Simulation summary

Task: estimate the HSE12 result for V4MoSc (space group F-43m) (remark: doubtful: the average over energy may be far from the value at the Fermi level itself, and can even change the other way).
Answer: density of states within about 0.2 eV of the Fermi level 1.386 states/eV per atom

Task: estimate the MACE-MPA-0+D3(BJ) (machine-learned potential) result for rhombohedral antimony telluride (space group R-3m) ([1-100]–[11-20] shear strain: +3.6%).
Answer: lowest optical phonon at the zone centre (negative if imaginary) 54.17 cm⁻¹

Q: What does DFT (LDA) give for CoZr2 (space group I4/mcm)?
A: The density of states within about 0.4 eV of the Fermi level is 1.135 states/eV per atom.

Task: estimate the DFT-HSE06 result for Pb2Ag2S3 (space group C2/m) (in the Na2Pb2S3 lattice).
Answer: lowest optical phonon at the zone centre (negative if imaginary) -57.10 cm⁻¹

Task: estimate the PBEsol+SOC result for Cu2RuCa (space group R3m).
Answer: density of states within about 0.2 eV of the Fermi level 0.747 states/eV per atom

Task: estimate the DFT-r2SCAN result for Zn2AgNi2Ca (space group P-3m1).
Answer: formation energy -0.1 eV per atom

Q: What does MACE-MPA-0 (machine-learned potential) give for CuNiSr2Sb2 (space group P-6m2)?
A: The bulk modulus is 49 GPa.

Task: estimate the MEAM (force field) result for PtV (space group P4/mmm) (+2% axial strain along [001] at fixed cross-section).
Answer: lowest optical phonon at the zone centre (negative if imaginary) 192.2 cm⁻¹